{"formula": "AuInGeSe2S2", "sg": "C2", "case": "3 + 3 superlattice", "xc": "DFT (PBEsol)", "average distance from Se to its 3 nearest neighbors [Å]": 2.528, "average distance from S to its 3 nearest neighbors [Å]": 2.411}